First-principles data

In<sub>2</sub>SbAs [P-6m2], under 1 GPa pressure by DFT-PBEsol -> mean density of states in a window of roughly ±0.4 eV centred on E<sub>F</sub> 0.443 states/eV per atom
TaTiW<sub>2</sub>Si<sub>4</sub>C<sub>8</sub> [Cm] by DFT (LDA) -> mean density of states in a window of roughly ±0.4 eV centred on E<sub>F</sub> 0.343 states/eV per atom
La<sub>4</sub>CoBi<sub>2</sub> [P2<sub>1</sub>/m] by DFT-HSE06 -> mean density of states in a window of roughly ±0.4 eV centred on E<sub>F</sub> 0.590 states/eV per atom, ΔE (vs. I4/mmm phase) 54.25 meV per atom
Pt3PdSe8 [R-3m] by r²SCAN+rVV10 -> mean density of states in a window of roughly ±0.4 eV centred on E<sub>F</sub> 0.136 states/eV per atom
MoFeB<sub>2</sub> [Pnma] by DFT-r2SCAN -> mean density of states in a window of roughly ±0.4 eV centred on E<sub>F</sub> 0.507 states/eV per atom
WAs [Cmcm] by AM05 -> mean density of states in a window of roughly ±0.4 eV centred on E<sub>F</sub> 0.553 states/eV per atom
RuRhNi<sub>2</sub>Cu<sub>8</sub> [I4/mmm] by DFT (LDA) -> mean density of states in a window of roughly ±0.4 eV centred on E<sub>F</sub> 0.919 states/eV per atom, maximum local spin moment 0.002 μB
Ti2Ta2SSe7 [P3m1] by r²SCAN+D3(BJ) -> mean density of states in a window of roughly ±0.4 eV centred on E<sub>F</sub> 0.403 states/eV per atom